Computed values

Crystal	Space group	Method	Formation energy [eV per atom]
C31H34Co3O6P3	P1, #1	r2SCAN+rVV10	-0.2
Na3Li2NpO6	C2/m	r2SCAN	-2.3
phenakite-type LiZnPO4	-	r2SCAN	-2.3
KAmNb4O12	Amm2	r2SCAN	-2.9
MgPd2In	Cmcm, #63	r2SCAN	-0.7
Am2SnS5	Pbam, #55	r2SCAN	-1.4
TaW2	C2/m, #12	r2SCAN	-0.1
NaSr2AlP3	C2/m, #12	r2SCAN	-1.1
MgRuGa2	P21/c	r2SCAN	-0.4
Sr2Rh2Ga	C2/c, #15	r2SCAN	-0.5
Cs6YTe4	P63mc	r2SCAN+rVV10	-1.3
Sc6SnTe5	C2/m, #12	r2SCAN+rVV10	-1.2
Pd3RhTe6	R3, #146	r2SCAN	-0.3
Ti3Pt2Au	P4/mmm	r2SCAN	-0.8
Ba2PaIrO6	Fm-3m, #225	r2SCAN	-2.9
Na3VOS3	Pnma, #62	r2SCAN	-1.6
YTaNbIr2	I-4m2, #119	r2SCAN	-0.7
Sc2SbSe	R-3m, #166	r2SCAN	-1.5
C12H10Cl2CsN2O4	P-1	r2SCAN+rVV10	-0.3
Sr5Pu3O12	Amm2, #38	r2SCAN+U	-3.3
RbRhH4	P-1, #2	r2SCAN	-0.2
FrBiPo2	R-3m, #166	r2SCAN+rVV10	-0.5
Gd4Te3Se4	C2/m, #12	r2SCAN+rVV10	-1.8
RbLiHg2F8	P-1, #2	r2SCAN	-1.9
La2CuSn3	Cm, #8	r2SCAN	-0.6
Np2N3	Ia-3, #206	r2SCAN	-1.5
Pr4Mn2As5	P-3m1	r2SCAN	-1.4
KAcSn2Cl8	P-1	r2SCAN+rVV10	-1.9
FePt3Cu	C2/c	r2SCAN	-0.2
Cr4InGaN2	P-6m2, #187	r2SCAN	-0.4
W2Fe5AlB2	P4/mbm, #127	r2SCAN	-0.1
Sr2AgAu3Sn4	P-4m2	r2SCAN	-0.5